Task: estimate the r2SCAN on HSE06 geometries result for Au_{Si}–H_{i} in Si (charge 0, spin 1, about Cs symmetry, nucleus: Si with 3 Si at 2.33 to 2.35 Å and 1 Au at 2.36 Å, 2.36 Å from the atom with the most spin) (remark: the ground state is unsure; the isotropic part lacks core polarization).
Answer: isotropic hyperfine constant a(²⁹Si) -11.9 MHz and ²⁹Si anisotropic HFCC A_aniso (A∥ = A_iso + 2A_aniso) -5.48 MHz

Task: estimate the DFT-r2SCAN result for an In atom (bonded to 5 O; 3.21 Å from the defect) at an O vacancy holding one H (charge +1; as H on metal; the missing O was bonded to 1 In, 1 Ga and 1 Zn; nearest metals Ga at 2.0 Å, Zn at 2.0 Å, In at 2.2 Å, In at 3.2 Å and In at 3.3 Å) in amorphous mixed oxide of indium, gallium and zinc in the atomic proportions 4:2:3 (remark: not checked against measurements; a learned potential made the glass; includes a lasting rearrangement of the glass; without the cell's charged background, about 0.2 eV higher per unit of positive charge; with the core hole its sign may differ).
Answer: In 1s BE shift (initial state only) vs. mean In BE of the defect-free film 0.28 eV and defect-induced initial-state shift in the In 1s binding energy of the same atom 0.30 eV

Q: What does RPBE//r2SCAN+rVV10 give for the etch step (*O)2SiF2 + HF(g) + HF(g) → (*O)SiF3 + *OH + HF(g) (HF breaking the Si-O back bond, with a second HF as the proton's relay; once the site has reacted with 1 HF) on amorphous SiO2 surface with 4.1 OH nm⁻² (at a site where one Si atom starts bonded to F at 1.57, F at 1.57, O at 1.61, O at 1.61 Å, 1.45 nm² cell) (remark: r2SCAN+rVV10 missed its lab check on barriers; one patch of a glass that a learned potential made; one site of one small amorphous model; the surface is metastable, as it has a lower form)?
A: The activation barrier relative to the adsorbed state is 1.47 eV, the transition-state energy vs. reactants at infinite separation is 0.81 eV and the activation energy of the reverse reaction, measured from the adsorbed products is 1.37 eV.

Q: What does r2SCAN-D4/SMD//B3LYP-D4 give for Si–C bond cleavage in the SiC or SiCO cluster model Si(CH2SiH3)2F-CH2SiH3 by F⁻ in aqueous solution (3 further explicit waters, etchant at 1 mol/L, associative path) (remark: this method missed its lab check)?
A: The complexation free energy at 25 °C (reactant complex minus separated reactants) is 31.2 kJ mol⁻¹, the free energy of the Si–F bond-forming transition state TS1 relative to the isolated reactants at 25 °C is 38.7 kJ mol⁻¹, the Gibbs free energy of the intermediate (adduct) relative to the separated reactants at 25 °C is 36.2 kJ mol⁻¹, the second transition-state free energy at 25 °C for silicon–carbon bond cleavage with 2 hydrogen transfers, referenced to infinitely separated reactants is 150.6 kJ mol⁻¹ and the ΔG of the product complex vs. separated reactants (25 °C) is -54.6 kJ mol⁻¹.

Task: estimate the PBEsol on r2SCAN geometries result for the mean line of the regular Ti atoms inside the electrode in a stack of monoclinic HfO2(010) between TiN(001) electrodes (remark: one small model of the interface; the stack has a lower, rebuilt form).
Answer: σ of the initial-state Ti 2p core-level shifts over atoms 0.02 eV

Q: What does DFT-r2SCAN give for a N_{Ga} center in GaN (charge +2, Cs symmetry, local vibrational mode: the 2nd highest of 7)?
A: The fraction of the mode's kinetic energy localized on the defect's N atom is 0.66, the fractional contribution to the kinetic energy of the mode from one nitrogen atom located 1.30 Å from the defect nitrogen is 0.20, the mode localization by kinetic energy fraction on the more strongly participating of 2 N neighbors 1.41 Å from the defect's N is 0.04, the E_kin(atom)/E_kin(mode) for N at 1.41 Å from the defect N (smaller ratio of 2 such atoms) is 0.04 and the angle between the c axis and the displacement of the defect N atom is 90 deg.

Q: What does transition-state theory on HSE06-D3(BJ)//r2SCAN+rVV10 give for the reaction Ru(acac)3 → Ru(acac)2* + acac* (Ru(acac)3 = tris(acetylacetonato)ruthenium) on a-TiO2 with a surface OH coverage of 4.1 per nm² (1.46 nm² cell, gas at 10 Pa) (remark: r2SCAN+rVV10 missed its lab check on sticking probabilities; a lower, reacted state exists; one patch of a glass that a learned potential made; the product can fall back, so it assumes a further step that takes 1 s; with estimated vibrations)?
A: The log10 of the net turnover frequency in s⁻¹ at 150 °C, neglecting competing reactions is -7.1, the log10 of the net turnover frequency in s⁻¹ at 250 °C, neglecting competing reactions is -7.0, the log10 of the net turnover frequency in s⁻¹ at 350 °C, neglecting competing reactions is -8.6 and the log10 of the net turnover frequency in s⁻¹ at 450 °C, neglecting competing reactions is -9.8.

Task: estimate the r2SCAN+rVV10 result for Y-doped polar orthorhombic HfO2 (Pca2₁) with Y on 6.25% of cation sites and charge-compensating vacancies on 1.56% of O sites ((111) film at +2% biaxial strain, one quasi-random Hf30Y2O63 cell).
Answer: cell volume per cation 34.24 Å^3, ⟨δ_polar⟩ of the anions from fluorite sites 0.249 Å and mean of the two in-plane normal stresses (positive in tension) 6.6 GPa

Task: estimate the scalar-relativistic r2SCAN result for the Si + V system (two neutral atoms in free space) (lowest electronic state found, spin-unrestricted).
Answer: expectation value of the S² operator with the atoms 1 Å apart 3.77, expectation value of the S² operator with the atoms 1.1 Å apart 3.77, expectation value of the S² operator with the atoms 1.2 Å apart 3.77, expectation value of the S² operator with the atoms 1.3 Å apart 3.78, expectation value of the S² operator with the atoms 1.4 Å apart 3.78 and expectation value of the S² operator with the atoms 1.5 Å apart 3.79

Q: What does optB86b-vdW give for an R-type WSe2 homobilayer with AbA AbA stacking (at -2% biaxial strain, sites lettered from the bottom, anions in capitals) (remark: not checked against measurements; sensitive to the choice of valence shells)?
A: The energy relative to AbA BcB stacking is 65.74 meV per unit cell and the distance from the top atomic plane of the lower layer to the bottom atomic plane of the upper layer is 3.793 Å.

Task: estimate the DFT-r2SCAN result for an Ag_{Ga} center in monoclinic Ga2O3 (on the Ga site with 6 O neighbours at a mean 2.00 Å, net spin 1 μB at charge +1 and 2 μB at charge 0) (remark: the host also self-traps holes; such barriers missed their lab check, and real ones can be far lower).
Answer: classical activation energy for hole capture at charge 0, from the CC diagram 0.02 eV and Marcus barrier for hole capture in charge state 0 0.03 eV

Task: estimate the rev-vdW-DF2//r2SCAN+rVV10 result for the reaction N-H* + GeCl4 → N-GeCl3* + HCl on amorphous Si3N4 with 4.3 NH2 and 4.3 NH per nm² (1.16 nm² cell) (remark: not checked against measurements; its edge-sharing tetrahedra may be unusually reactive; one patch of a glass that a learned potential made; the slab has a lower form).
Answer: ΔE_rxn (separated reactants → separated products) -0.03 eV

Task: estimate the ωB97X-D3(BJ) result for gaseous ReBr2 (name: rhenium dibromide).
Answer: zero-point vibrational energy 0.038 eV

Q: What does ωB97X-D3(BJ) give for gaseous WCl4 (name: tungsten tetrachloride)?
A: The zero-point vibrational energy is 0.131 eV, the lowest harmonic wavenumber ν̃_min is 82 cm⁻¹ and the highest vibrational frequency in the harmonic approximation is 423 cm⁻¹.

Q: What does DD-PBE0 give for interstitial O in amorphous Ga-Zn oxide (Ga:Zn = 5:1) (at a site where it rests at charge 0 as a peroxide ion, with O bonded to Ga at 1.93 Å, Ga at 1.95 Å, and O bonded to Ga at 2.02 Å, Ga at 2.04 Å) (remark: a learned potential made the glass; not checked against measurements, and a related check on crystals missed; one site in one model; includes a lasting rearrangement of the glass)?
A: The (0/2−) CTL below the CBM is 2.34 eV and the (0/2−) CTL above the VBM is 2.29 eV.

Task: estimate the CCSD(T) with measured sublimation enthalpies result for the reaction MoH2Cp2(g) + 4 CH3OH(g) → Mo(s) + 5 C2H4(g) + 4 HCHO(g).
Answer: Δ_rH(298 K) 3.64 eV

Q: What does HSE06 on r2SCAN geometries give for an O atom (bonded to 3 In; 3.47 Å from the defect) at an O vacancy holding one H (charge +1; as H on metal; the missing O was bonded to 2 In and 1 Ga; nearest metals In at 1.8 Å, In at 2.0 Å, Ga at 2.8 Å, In at 3.6 Å and Ga at 3.7 Å) in indium gallium oxide (amorphous, 1 In per 1 Ga) (remark: such values missed their lab check; a learned potential made the glass; includes a lasting rearrangement of the glass)?
A: The ¹⁷O quadrupolar coupling constant C_Q is 5.67 MHz.

Q: What does r2SCAN+rVV10 give for ZrO2 with the tetragonal P42/nmc structure (clamped to the polar phase's (111) plane at +3% biaxial strain, in its own lowest orientation) (remark: not checked against measurements; the tetragonal cell is distorted, and is tetragonal only on average; the atoms moved further after the cell was relaxed, which leaves some stress)?
A: The shortest lattice parameter of the pseudocubic cell is 5.133 Å, the intermediate pseudo-cubic cell parameter is 5.134 Å and the longest pseudocubic lattice constant is 5.274 Å.

Q: What does transition-state theory on ωB97M-V//r2SCAN+rVV10 give for the reaction O-[C4H12NSi]* + HfCp(OMe)3 → O-Hf(C5H5)(OMe)2* + [C4H12NSi]OMe (HfCp(OMe)3 = (cyclopentadienyl)trimethoxohafnium) at a full inhibitor layer of bis(dimethylamino)dimethylsilane (bound by SiMe2(NMe2)2 + H* → SiC4H12N* + C2H7N; 1.7 per nm²) on a-HfO2 with a surface OH coverage of 6.7 per nm² (1.19 nm² cell, gas at 10 Pa) (remark: not checked against measurements; no saddle was found; one patch of a glass that a learned potential made; the products lie above the transition state; with estimated vibrations)?
A: The log10 of the net turnover frequency in s⁻¹ at 150 °C, neglecting competing reactions is -4.7, the log10 of the net turnover frequency in s⁻¹ at 250 °C, neglecting competing reactions is -5.2 and the log10 of the net turnover frequency in s⁻¹ at 350 °C, neglecting competing reactions is -5.6.

Task: estimate the LAK on r2SCAN geometries result for a Ga atom (bonded to 4 O; 2.54 Å from the defect) at interstitial H (charge -1; as H on metal; nearest metals Zn at 1.7 Å, In at 1.8 Å, Ga at 2.5 Å, Zn at 3.3 Å and Zn at 3.3 Å) in non-crystalline InGaZnO4 formed by cooling at 270 kelvin per picosecond (remark: such values missed their lab check; a learned potential made the glass; usually not the lowest form at this charge).
Answer: ⁷¹Ga quadrupolar coupling constant C_Q -16.6 MHz

Task: estimate the HSE06+D3(BJ)//r2SCAN+rVV10 result for a 4-atom aluminum nucleus on the clean MgO(100) surface (unreacted with the surface) (remark: the same calculation in r2SCAN+rVV10 missed its lab check).
Answer: energy of the heaped or upright form less the flat-lying form 0.83 eV

Task: estimate the a collision-limit estimate on ωB97M-V//PBE0-D3(BJ) result for the gas-phase reaction [Lu(NEtMe)3]2 → 2 Lu(NEtMe)3 (remark: not checked against measurements).
Answer: log10 of the upper-bound first-order rate constant (s⁻¹) in the high-pressure limit at 200 °C -9.0, log10 of the upper-bound first-order rate constant (s⁻¹) in the high-pressure limit at 300 °C -3.9 and log10 of the upper-bound first-order rate constant (s⁻¹) in the high-pressure limit at 400 °C -0.3

Q: What does r2SCAN ΔSCF on HSE06 geometries give for a Si atom (bonded to 1 N at 1.63 Å and 3 O at 1.64 to 1.67 Å; 1.6 Å from the defect's centre; 2.2 Å into the amorphous SiO2 from the interface) at an N dangling bond (backed by two Si) (charge -1; 1.8 Å into the amorphous SiO2 from the interface) in a stack of nitrided SiO2 film on the Si(001) substrate (remark: atoms' shifts narrowly missed their lab check; one small model of the interface; the frozen core made Si's shifts 12% too large in test molecules; includes this model's interface dipole)?
A: The Si 2p XPS chemical shift from the mean binding energy inside the defect-free silicon is 1.84 eV.

Task: estimate the LAK on r2SCAN geometries result for an H atom (neighbours Ga at 1.55 Å (which has 3 O); nearest O at 2.65 and 2.82 Å) at an O vacancy holding one H (charge 0; as H on metal; the missing O was bonded to 3 Ga; nearest metals Ga at 1.7 Å, Ga at 1.9 Å, Ga at 2.1 Å, Zn at 2.6 Å and Zn at 3.4 Å) in gallium zinc oxide (amorphous, 1 Ga per 2 Zn) (remark: not checked against measurements; a learned potential made the glass; it may ionize in a larger cell; this form is never the stable one in HSE06).
Answer: ¹H a_iso 54.1 MHz, ¹H hyperfine interaction along the principal axis of weakest coupling 51.1 MHz, middle eigenvalue of the ¹H hyperfine matrix (ordered by magnitude) 52.1 MHz and ¹H A-tensor principal value (largest by absolute value) 59.2 MHz

Task: estimate the DFT-r2SCAN result for an O atom (bonded to 1 In, 1 Ga and 1 Zn; 3.30 Å from the defect) at an O vacancy holding one H (charge -1; as H on metal; the missing O was bonded to 2 In and 2 Zn; nearest metals Zn at 2.0 Å, In at 2.3 Å, In at 2.4 Å, Ga at 2.5 Å and Zn at 2.6 Å) in amorphous mixed oxide of indium, gallium and zinc in the atomic proportions 3:1:1 (remark: not checked against measurements; a learned potential made the glass; it may ionize in a larger cell; metals trap two of the electrons, and in HSE06 such forms are almost never as stable as charge +1; without the cell's charged background, about 0.2 eV higher per unit of positive charge; with the core hole its sign may differ).
Answer: O 1s BE shift (initial state only) vs. mean O BE of the defect-free film -0.10 eV and defect-induced initial-state shift in the O 1s binding energy of the same atom -0.24 eV

Q: What does transition-state theory on rev-vdW-DF2 with r2SCAN+rVV10's prefactor give for an isolated Ir adatom on the bare TiC(100) surface (remark: the same calculation in r2SCAN+rVV10 missed its lab check on barriers)?
A: The Γ_hop per path in the easiest direction at 25 °C is 7.3e+07 s⁻¹, the Γ_hop per path in the easiest direction at 100 °C is 6.3e+08 s⁻¹, the Γ_hop per path in the easiest direction at 250 °C is 7.3e+09 s⁻¹ and the Γ_hop per path in the easiest direction at 400 °C is 2.9e+10 s⁻¹.

Q: What does r2SCAN ΔSCF give for Ga on Al's site in wurtzite AlN (space group P63mc) (charge 0, atom: Al with 4 N at 1.88 to 1.90 Å, 3.1 Å from the defect) (remark: such values missed their lab check, which had only other elements)?
A: The Al 2p core-electron binding energy shift (ΔCEBE) relative to the pristine lattice is -0.03 eV, the initial-state term of ΔE_B(Al 2p) (defective minus perfect crystal) is -0.03 eV and the ΔE_B(Al 2p) due to final-state effects (vs. the pristine host) is 0.00 eV.

Task: estimate the r2SCAN-D4//ωB97X-D3(BJ) result for cleavage of the SnBr3–H bond in gas-phase SnHBr3 (remark: not checked against measurements).
Answer: bond strength (BDE, 0 K) 2.65 eV

Q: What does ωB97M-V//PBE0-D3(BJ) give for the gas-phase reaction Mg(NMe2)2 → Mg(NMe2) + NMe2 (remark: not checked against measurements)?
A: The bond dissociation enthalpy at 298 K is 283.8 kJ mol⁻¹, the G(products) − G(reactants) at 298 K and 1 bar is 230 kJ mol⁻¹, the G(products) − G(reactants) at 500 K and 1 bar is 192 kJ mol⁻¹ and the G(products) − G(reactants) at 700 K and 1 bar is 155 kJ mol⁻¹.

Task: estimate the r2SCAN with HSE06 band edges result for a Cu_{i} center in rhombohedral YOF (space group R-3m) (remark: a lower state may be missing; a further charge may be stable).
Answer: lowest stable defect charge state -1 e

Task: estimate the B3LYP-D4/C-PCM with no outer waters result for the neutral complex [Ni(C2H3O2)2(H2O)3] in water (distorted octahedral, triplet, ligand bound by 3 carboxyl O; ligand, in any protonation state: acetate).
Answer: harmonic wavenumber of the highest-frequency mode 3827 cm⁻¹

Task: estimate the DFT-HSE06 result for a Zn atom (bonded to 4 O at 1.92 to 2.06 Å; 1.7 Å into the amorphous InGa3Zn2O8 from the interface) in a stack of amorphous Al2O3 on amorphous InGa3Zn2O8 (remark: one small model of the interface).
Answer: q_IAO(Zn) in the ground state 1.52 e